First-principles data

Calculations on Te-substituted brookite TiO2 (4 Te replacing Ti per 8 formula units) (single quasirandom atomic arrangement, relaxed to σ_ij = 0) with r²SCAN+rVV10 (remark: this method missed its lab check; functionals give different forms of the rutile cell; these methods wrongly put other TiO2 phases below rutile; the brookite cell's phonons weren't tested) yield an energy relative to the rutile phase of -178.8 meV per formula unit.

Calculations on TiO2 in the α-PbO2 structure with 4 O replaced by F and 1 titanium vacancy in a cell of 8 formula units (most stable configuration found, fully relaxed cell) with r²SCAN+rVV10 (remark: this method missed its lab check; these methods wrongly put other TiO2 phases below rutile; the α-PbO2-type cell's phonons weren't tested) yield an energy relative to the rutile phase of 6.5 meV per formula unit.

With LDA, we obtain for anatase TiO2 with 2 Sc for Ti and 2 interstitial H in 8 formula units (lowest arrangement found, stress-free) (remark: the same calculation in r2SCAN+rVV10 missed its lab check; these methods wrongly put other TiO2 phases below rutile) an energy relative to the rutile phase of 22.6 meV per formula unit.

With LDA, we obtain for anatase-type TiO2 containing 1 oxygen vacancy and 2 Ti-site Al for every 24 formula units (most stable configuration found, fully relaxed cell) (remark: the same calculation in r2SCAN+rVV10 missed its lab check; these methods wrongly put other TiO2 phases below rutile) an energy relative to the rutile phase of -26.4 meV per formula unit.

With HSE06 on r²SCAN+rVV10 geometries, we obtain for anatase TiO2 with 2 Ti replaced by Ge in a supercell of 8 formula units (single quasirandom atomic arrangement, relaxed to σ_ij = 0) (remark: the same calculation in r2SCAN+rVV10 missed its lab check; these methods wrongly put other TiO2 phases below rutile) an energy relative to the rutile phase of -49.5 meV per formula unit.

With HSE06 on r²SCAN+rVV10 geometries, we obtain for the alpha-PbO2-type polymorph of TiO2 with 2 gallium and 2 tantalum co-substituted for titanium in every 8 formula units (most stable configuration found, fully relaxed cell) (remark: the same calculation in r2SCAN+rVV10 missed its lab check; these methods wrongly put other TiO2 phases below rutile; the α-PbO2-type cell's phonons weren't tested) an energy relative to the rutile phase of -32.2 meV per formula unit.

With LDA, we obtain for Ge-substituted brookite TiO2 (1 Ge replacing Ti per 16 formula units) (relaxed to zero stress) (remark: the same calculation in r2SCAN+rVV10 missed its lab check; these methods wrongly put other TiO2 phases below rutile; the brookite cell's phonons weren't tested) an energy relative to the rutile phase of -20.8 meV per formula unit.

Calculations on anatase TiO2 with 2 La for Ti and 1 W for Ti in 8 formula units (lowest arrangement found, stress-free) with LDA (remark: the same calculation in r2SCAN+rVV10 missed its lab check; the rutile cell is partly reconstructed; the anatase cell is probably only metastable; the anatase cell is partly reconstructed; these methods wrongly put other TiO2 phases below rutile) yield an energy relative to the rutile phase of -127.2 meV per formula unit.

With LDA, we obtain for α-PbO2-type TiO2 with 4 Al for Ti and 2 O vacancies in 16 formula units (lowest arrangement found, stress-free) (remark: the same calculation in r2SCAN+rVV10 missed its lab check; these methods wrongly put other TiO2 phases below rutile; the α-PbO2-type cell's phonons weren't tested) an energy relative to the rutile phase of 40.6 meV per formula unit.

Calculations on (Y, Li) co-doped anatase TiO2 (1 Y_Ti + 1 Li_i in 8 f.u.) (most stable configuration found, fully relaxed cell) with LDA (remark: the same calculation in r2SCAN+rVV10 missed its lab check; these methods wrongly put other TiO2 phases below rutile) yield an energy relative to the rutile phase of -60.8 meV per formula unit.

With r²SCAN+rVV10, we obtain for anatase TiO2 with 1 Y for Ti and 1 Cl for O in 8 formula units (lowest arrangement found, stress-free) (remark: this method missed its lab check; these methods wrongly put other TiO2 phases below rutile) an energy relative to the rutile phase of 123.7 meV per formula unit.

With GGA-PBEsol, we obtain for anatase-type TiO2 containing 1 oxygen vacancy and 1 Ti-site Ca for every 8 formula units (most stable configuration found, fully relaxed cell) (remark: the same calculation in r2SCAN+rVV10 missed its lab check; the anatase cell is probably only metastable; these methods wrongly put other TiO2 phases below rutile) an energy relative to the rutile phase of -74.5 meV per formula unit.

Calculations on the 8-formula-unit anatase TiO2 cell containing 2 In_Ti and 2 F_O (most stable configuration found, fully relaxed cell) with LDA (remark: the same calculation in r2SCAN+rVV10 missed its lab check; these methods wrongly put other TiO2 phases below rutile) yield an energy relative to the rutile phase of 23.0 meV per formula unit.

Calculations on TiO2 in the α-PbO2 structure with 1 Ti replaced by Mg and 1 oxygen vacancy in a cell of 16 formula units (most stable configuration found, fully relaxed cell) with r²SCAN+rVV10 (remark: this method missed its lab check; these methods wrongly put other TiO2 phases below rutile; the α-PbO2-type cell's phonons weren't tested) yield an energy relative to the rutile phase of 3.0 meV per formula unit.

With GGA-PBEsol, we obtain for anatase TiO2 with 1 Sn for Ti in 16 formula units (stress-free) (remark: the same calculation in r2SCAN+rVV10 missed its lab check; these methods wrongly put other TiO2 phases below rutile) an energy relative to the rutile phase of -47.3 meV per formula unit.

Calculations on (Mg, H) co-doped anatase TiO2 (1 Mg_Ti + 2 H_i in 16 f.u.) (most stable configuration found, fully relaxed cell) with HSE06 on r²SCAN+rVV10 geometries (remark: the same calculation in r2SCAN+rVV10 missed its lab check; the rutile cell can't hold a distortion that may lower it; these methods wrongly put other TiO2 phases below rutile) yield an energy relative to the rutile phase of -60.0 meV per formula unit.

With LDA, we obtain for an anatase TiO2 supercell of 8 formula units with 1 Zn and 2 Ta substituting for Ti (most stable configuration found, fully relaxed cell) (remark: the same calculation in r2SCAN+rVV10 missed its lab check; these methods wrongly put other TiO2 phases below rutile) an energy relative to the rutile phase of -0.1 meV per formula unit.

With r²SCAN+rVV10, we obtain for α-PbO2-type TiO2 with 1 Al for Ti and 1 Ta for Ti in 8 formula units (lowest arrangement found, stress-free) (remark: this method missed its lab check; these methods wrongly put other TiO2 phases below rutile; the α-PbO2-type cell's phonons weren't tested) an energy relative to the rutile phase of -28.2 meV per formula unit.

With GGA-PBEsol, we obtain for anatase TiO2 with 4 interstitial H and 1 Ti vacancy in 8 formula units (lowest arrangement found, stress-free) (remark: the same calculation in r2SCAN+rVV10 missed its lab check; these methods wrongly put other TiO2 phases below rutile) an energy relative to the rutile phase of -32.1 meV per formula unit.

Calculations on the alpha-PbO2-type polymorph of TiO2 with 2 indium and 2 antimony co-substituted for titanium in every 8 formula units (most stable configuration found, fully relaxed cell) with LDA (remark: the same calculation in r2SCAN+rVV10 missed its lab check; these methods wrongly put other TiO2 phases below rutile; the α-PbO2-type cell's phonons weren't tested) yield an energy relative to the rutile phase of -64.8 meV per formula unit.

Calculations on Hf-substituted brookite TiO2 (6 Hf replacing Ti per 8 formula units) (single quasirandom atomic arrangement, relaxed to σ_ij = 0) with HSE06 on r²SCAN+rVV10 geometries (remark: the same calculation in r2SCAN+rVV10 missed its lab check; these methods wrongly put other TiO2 phases below rutile; the brookite cell's phonons weren't tested) yield an energy relative to the rutile phase of -23.8 meV per formula unit.

Calculations on Al-doped anatase TiO2 with 4 Al substituting for Ti and 2 oxygen vacancies per 12 formula units (most stable configuration found, fully relaxed cell) with r²SCAN+rVV10 (remark: this method missed its lab check; these methods wrongly put other TiO2 phases below rutile) yield an energy relative to the rutile phase of -91.3 meV per formula unit.

With HSE06 on r²SCAN+rVV10 geometries, we obtain for α-PbO2-type TiO2 with 4 Si substituted for Ti per 8 formula units (single quasirandom atomic arrangement, relaxed to σ_ij = 0) (remark: the same calculation in r2SCAN+rVV10 missed its lab check; these methods wrongly put other TiO2 phases below rutile; the α-PbO2-type cell's phonons weren't tested) an energy relative to the rutile phase of 24.1 meV per formula unit.

With HSE06 on r²SCAN+rVV10 geometries, we obtain for the α-PbO2 form of TiO2 co-doped on the Ti sublattice with 1 Sc and 1 V per 8 formula units (most stable configuration found, fully relaxed cell) (remark: the same calculation in r2SCAN+rVV10 missed its lab check; these methods wrongly put other TiO2 phases below rutile; the α-PbO2-type cell's phonons weren't tested) an energy relative to the rutile phase of -16.7 meV per formula unit.

Calculations on α-PbO2-type TiO2 with 2 Hf substituted for Ti per 8 formula units (single quasirandom atomic arrangement, relaxed to σ_ij = 0) with HSE06 on r²SCAN+rVV10 geometries (remark: the same calculation in r2SCAN+rVV10 missed its lab check; these methods wrongly put other TiO2 phases below rutile; the α-PbO2-type cell's phonons weren't tested) yield an energy relative to the rutile phase of -32.2 meV per formula unit.

With r²SCAN+rVV10, we obtain for brookite TiO2 with 1 Al for Ti and 1 P for Ti in 16 formula units (lowest arrangement found, stress-free) (remark: this method missed its lab check; the rutile cell can't hold a distortion that may lower it; these methods wrongly put other TiO2 phases below rutile; the brookite cell's phonons weren't tested) an energy relative to the rutile phase of 4.5 meV per formula unit.

Calculations on brookite TiO2 with 3 Ce for Ti in 8 formula units (one quasi-random cell, stress-free) with HSE06 on r²SCAN+rVV10 geometries (remark: the same calculation in r2SCAN+rVV10 missed its lab check; the brookite cell is partly reconstructed; these methods wrongly put other TiO2 phases below rutile; the brookite cell's phonons weren't tested) yield an energy relative to the rutile phase of -155.1 meV per formula unit.

Calculations on brookite TiO2 with 2 Al for Ti and 2 Ta for Ti in 8 formula units (lowest arrangement found, stress-free) with HSE06 on r²SCAN+rVV10 geometries (remark: the same calculation in r2SCAN+rVV10 missed its lab check; these methods wrongly put other TiO2 phases below rutile; the brookite cell's phonons weren't tested) yield an energy relative to the rutile phase of -41.1 meV per formula unit.

Calculations on TiO2 in the α-PbO2 structure with 1 Ti replaced by Ca and 1 oxygen vacancy in a cell of 16 formula units (most stable configuration found, fully relaxed cell) with r²SCAN+rVV10 (remark: this method missed its lab check; the rutile cell can't hold a distortion that may lower it; the α-PbO2-type cell is partly reconstructed; these methods wrongly put other TiO2 phases below rutile; the α-PbO2-type cell's phonons weren't tested) yield an energy relative to the rutile phase of -52.9 meV per formula unit.

Calculations on α-PbO2-type TiO2 with 1 Mg for Ti and 2 Sb for Ti in 8 formula units (lowest arrangement found, stress-free) with LDA (remark: the same calculation in r2SCAN+rVV10 missed its lab check; these methods wrongly put other TiO2 phases below rutile; the α-PbO2-type cell's phonons weren't tested) yield an energy relative to the rutile phase of -15.0 meV per formula unit.

With r²SCAN+rVV10, we obtain for the 8-formula-unit brookite TiO2 cell containing 2 Sc in place of Ti and 1 vacant O site (most stable configuration found, fully relaxed cell) (remark: this method missed its lab check; these methods wrongly put other TiO2 phases below rutile; the brookite cell's phonons weren't tested) an energy relative to the rutile phase of 11.7 meV per formula unit.

Calculations on anatase TiO2 with 2 B for Ti and 1 O vacancy in 12 formula units (lowest arrangement found, stress-free) with HSE06 on r²SCAN+rVV10 geometries (remark: the same calculation in r2SCAN+rVV10 missed its lab check; the rutile cell is partly reconstructed; the rutile cell can't hold a distortion that may lower it; these methods wrongly put other TiO2 phases below rutile) yield an energy relative to the rutile phase of -69.7 meV per formula unit.